When spinel In₂CdO₄ ((110) biaxial strain, ε_∥ = +2.25%, ε_⊥ = 0) is calculated with PBE (remark: doubtful), the hole effective mass (harmonic mean over directions) is 1.774 mₑ.